Calculated properties

Calculations on face-centered cubic Ag with r2SCAN+D3(BJ) yield a K0 of 115 GPa. In the lab, Ag (Fm-3m) shows a bulk modulus of 100.7 GPa (298 K, isothermal).
With DFT-r2SCAN, we obtain for LiF in Fm-3m (+1% biaxial strain in the (001) plane, other dimensions held) an energy difference ΔE with respect to the unstrained lattice of 0.880 meV atom⁻¹ and an average in-plane stress (tensile positive) of 1.762 GPa.
With DFT-PBEsol, we obtain for Mg2CdZnSe4 in R-3m a calculated density of 5.525 g/cm3, a mean nearest-neighbour (NN) spacing of 2.710 angstrom, a lattice parameter along the a axis of 3.861 angstrom, a c lattice constant of 37.87 angstrom and a mean distance d_avg of the 6 nearest atoms from the Se site of 2.732 angstrom.
Calculations on RuNiAl2 in P4/mmm (+3% biaxial strain parallel to (001)) with DFT-PBE yield a V/N of 13.4 A^3/atom.